With rev-vdW-DF2, we obtain for the band of the O-H stretch of hydrogen-bonded OH bonded to Si (the lower in wavenumber of 2 such; 2 modes per cell) at the reacting site before the step O-H* + SiMe3(NMe2) → O-SiMe3* + HNMe2 on α-quartz SiO2(0001) with 9.7 geminal silanols per nm² (cell area 1.4 nm²) (remark: such values missed their lab check in r2SCAN+rVV10) a harmonic freq. (intensity-weighted avg.) of 3261 cm-1.